Computed values

| Compound | Space group | Case | Theory | Remark | Result |
|---|---|---|---|---|---|
| rhombohedral Sr2La2CoTe2O12 | R-3 | - | HSE06 | - | G_Hill 55.31 GPa; Young's modulus E in the Hill approximation 142.1 GPa; elastic stiffness constant C11 210.1 GPa; elastic stiffness constant C12 96.20 GPa; elastic stiffness constant C13 56.78 GPa; elastic stiffness constant C33 166.8 GPa |
| triclinic RhAgP2O8 | P-1 | - | r2SCAN | doubtful | density of states within about 0.4 eV of the Fermi energy 0.335 states/eV per atom; spin polarisation near the Fermi level -21.70 % |
| tetragonal Hf3VIr12 | P4/mmm | Au incorporated on the Ir sublattice (Au(Ir)) (site 2 of 5), 1 in every 24 substituted | r2SCAN | - | unit cell dimension a 3.920 angstrom; length of lattice vector c 15.64 angstrom; ⟨dNN⟩ (dopant site, 12-fold coordination) 2.721 angstrom; change in cell volume per atom 0.510 % |
| tetragonal TaNi9Sb2 | P4/mmm | Nb incorporated on the Ta sublattice (Nb(Ta)), 1 in every 4 substituted | r2SCAN | - | energy of substitution 0.29 eV |